{"formula": "tin ditelluride", "sg": "P-3m1", "case": "(10-11)-oriented surface, 9.3 Å film", "xc": "DFT (PBEsol)", "surface energy [J/m2]": 0.49}
{"formula": "HgSb2", "sg": "P-3m1", "case": "bismuth atom occupying an antimony lattice site, 5.56% Bi", "xc": "HSE06 hybrid DFT", "density of states within about 0.4 eV of the Fermi level [states/eV per atom]": 0.280}
{"formula": "Ta5Nb2C7", "sg": "R-3m", "xc": "DFT (PBEsol)", "elastic constant C33 [GPa]": 583.9, "elastic constant C44 [GPa]": 273.1, "Poisson's ratio (Hill average)": 0.221}
{"formula": "Ni2AlP", "sg": "P21/c", "case": "(010) surface, 8.2 Å film", "xc": "HISS", "remark": "doubtful: it includes the strain energy of another functional's geometry", "surface energy [J/m2]": 1.64}
{"formula": "MoS3SeV", "sg": "Pmm2", "case": "phosphorus atom occupying a sulfur lattice site (site 2 of 3), 1 in 12", "xc": "HSE06+D3(BJ)", "density of states within about 0.4 eV of the Fermi level [states/eV per atom]": 0.261}
{"formula": "Au5Ba", "sg": "P6/mmm", "case": "(10-10)-oriented surface, 16.0 Å film", "xc": "HSE06 hybrid DFT", "work function [eV]": 4.29}
{"formula": "VPtSSe3", "sg": "Cm", "xc": "rVV10", "mean spacing of the layers [Å]": 5.813}
{"formula": "Zn4SSe3", "sg": "P3m1", "case": "(11-20) surface, 9.8 Å film", "xc": "PBEsol+D3(BJ)", "computed band gap [eV]": 2.26}
{"formula": "Hf6In2N", "sg": "P-3m1", "case": "(0001)-oriented surface, 15.3 Å film", "xc": "vdW-DF3-opt2", "remark": "doubtful: it includes the strain energy of another functional's geometry", "surface energy [J/m2]": 1.95}
{"formula": "Pt6Ga8Ge", "sg": "R-3", "case": "Fe substituting for Pt, 1 in 12", "xc": "DFT-LDA", "remark": "doubtful: it includes the strain energy of another functional's geometry", "substitution energy [eV]": 0.94}
{"formula": "Al5Mo", "sg": "P6_322", "case": "titanium atom occupying a molybdenum lattice site, 1 in 6", "xc": "DFT (PBEsol)", "density of states within about 0.4 eV of the Fermi level [states/eV per atom]": 0.290}
{"formula": "Ir3Rh3Ti2", "sg": "Pmmm", "xc": "DFT-LDA", "density of states within about 0.4 eV of the Fermi level [states/eV per atom]": 0.812}
{"formula": "BaFGaSb", "sg": "P4/nmm", "xc": "GAM", "density of states within about 0.4 eV of the Fermi level [states/eV per atom]": 0.191}
{"formula": "MgNi4Zn", "sg": "F-43m", "case": "neutral Ni-on-Zn antisite, 24-atom cell", "xc": "r2SCAN meta-GGA", "density of states within about 0.4 eV of the Fermi level [states/eV per atom]": 0.985}
{"formula": "Ir6MnTi5", "sg": "P2/m", "xc": "HISS", "remark": "not the ground state", "density of states within about 0.4 eV of the Fermi level [states/eV per atom]": 0.310, "spin polarisation near the Fermi level [%]": -11.84, "largest spin moment on one atom [μB]": 4.313}
{"formula": "Br6CsDyLiRb", "sg": "Pmmm", "xc": "r2SCAN meta-GGA", "remark": "doubtful: it includes the strain energy of another functional's geometry", "energy of mixing from Rb2LiDyBr6 and Cs2LiDyBr6 in the P4/mmm structure [meV/atom]": 0.226}